Computed values

Ru(0001) with adsorbed SiHOC(CF3)(CHC(CF3)(O)) / rev-vdW-DF2 / net atoms-in-molecules (AIM) charge of the adsorbate -0.66 e / adsorption-induced work function change at a coverage of one adsorbate per 1.59 nm² 0.19 eV / largest harmonic frequency of the adsorbed species 3006 cm-1
Mo(PF) adsorbed on Mo(110) / rev-vdW-DF2 (remark: some starts fell apart, so it may be short-lived) / net atoms-in-molecules (AIM) charge of the adsorbate -0.65 e / adsorption-induced work function change at a coverage of one adsorbate per 1.12 nm² -0.07 eV / largest harmonic frequency of the adsorbed species 688 cm-1
GaCl3 adsorbed on Ir(111), with a quarter layer of O in fcc hollows (2×2), coverage 0.98 per nm², intact / r²SCAN+rVV10 (remark: at best metastable, as a reacted form is lower in r2SCAN+rVV10) / net QTAIM charge of the adsorbate 0.11 e / change in surface work function due to the adsorbate 0.39 eV
Rh(cyclo[CH2CH2CHCHCH2CHCHCH])(EtCp) adsorbed on Rh(111) / rev-vdW-DF2 / net atoms-in-molecules (AIM) charge of the adsorbate -0.13 e / adsorption-induced work function change at a coverage of one adsorbate per 1.57 nm² -1.34 eV / largest harmonic frequency of the adsorbed species 3075 cm-1
hexafluoroacetylacetone (enol) adsorbed on dried amorphous SiO2, with strained, exposed Si and 1.4 free OH per nm², 0.69 intact molecules per nm² / r²SCAN+rVV10 (remark: one small patch, and a learned potential made the glass; the surface is metastable, as it has a lower form; at best metastable, as a reacted form is lower in r2SCAN+rVV10) / net QTAIM charge of the adsorbate -0.01 e / adsorbate-induced shift of the vacuum level -0.12 eV
MoOCl4 adsorbed on bare α-Al2O3(0001), coverage 0.73 per nm², intact / r²SCAN+rVV10 (remark: partly dissociated, with a bond stretched by over 18%; a bond of the surface opens) / net QTAIM charge of the adsorbate -0.72 e / adsorbate-induced shift of the vacuum level 0.40 eV